DFT-r2SCAN gives an O atom (neighbours In at 2.05 Å (which has 4 O), In at 2.08 Å (5 O), In at 2.13 Å (6 O)) in low-density a-InGaZnO4 model with ρ = 5.24 g·cm⁻³ (defect-free quenched configuration #8) (remark: not checked against measurements; a learned potential made the glass) an O 1s XPS binding energy shift (initial-state approximation) referenced to the mean of all O sites in the defect-free film of -0.12 eV.